Ba₄TeI₄ (space group C2/m, #12), (010) slab, 4.9 Å film by BEEF-vdW -> density of states within about 0.2 eV of the Fermi energy 0.665 states/eV per atom
MgNi₂In₄ (space group R3̄m, #166), (101̄1) slab, 11.1 Å film by WC -> density of states within about 0.2 eV of the Fermi energy 0.557 states/eV per atom
TaZn₈ (space group I4/mmm, #139), (100) slab, 8.2 Å film by WC -> density of states within about 0.2 eV of the Fermi energy 0.451 states/eV per atom
WAl, (001) film, about 12 Å thick ({100} on the underlying cubic axes), with Si for the outermost Al by optB86b-vdW -> density of states within about 0.2 eV of the Fermi energy 0.411 states/eV per atom
Ti₆CN₂O₃ (space group C2/m, #12), (100) slab, 19.1 Å film by HSE12 -> density of states within about 0.2 eV of the Fermi energy 0.330 states/eV per atom
Y₃NiCu₂Al₃ (space group P6̄2m, #189), (101̄0) slab, 6.0 Å film by DFT (PBEsol) (remark: doubtful) -> density of states within about 0.2 eV of the Fermi energy 0.964 states/eV per atom
TiAuAl (space group I4mm, #107), (110) slab, 10.4 Å film by AM05 -> density of states within about 0.2 eV of the Fermi energy 0.790 states/eV per atom
ScRh3 (space group Pm-3m), (311) surface, 5.8 Å film by DFT (PBEsol) -> density of states within about 0.2 eV of the Fermi energy 1.205 states/eV per atom
FeIr2Pd (space group R3m), (11-20) surface, 4.0 Å film by DFT (PBEsol) -> density of states within about 0.2 eV of the Fermi energy 1.142 states/eV per atom, spin polarization near EF 2.80 %, largest local spin magnetic moment μ_spin 2.813 μ_B
ScAlGe (space group I4/mmm, #139) by hybrid DFT (HSE06) -> density of states within about 0.2 eV of the Fermi energy 0.314 states/eV per atom
Ti₃W₄ (space group R3̄m, #166), (0001) slab, 19.0 Å film by r2SCAN+SOC -> density of states within about 0.2 eV of the Fermi energy 0.819 states/eV per atom
SrLa₂ (space group P3̄m1, #164), (101̄0) slab, 6.6 Å film by r2SCAN+SOC -> density of states within about 0.2 eV of the Fermi energy 1.501 states/eV per atom
BaAsF (space group Cmcm) by vdW-DF (remark: doubtful) -> density of states within about 0.2 eV of the Fermi energy 0.166 states/eV per atom
RhPt₂Zn₃ (space group P4/mmm, #123), (101) slab, 11.4 Å film by r2SCAN+SOC -> density of states within about 0.2 eV of the Fermi energy 0.349 states/eV per atom
Sn₂Se₃ (space group R3̄c, #167) by DFT (r2SCAN) -> density of states within about 0.2 eV of the Fermi energy 0.570 states/eV per atom
Ca3Pd2Au (space group P4/mmm) by HSE12 (remark: doubtful) -> density of states within about 0.2 eV of the Fermi energy 0.315 states/eV per atom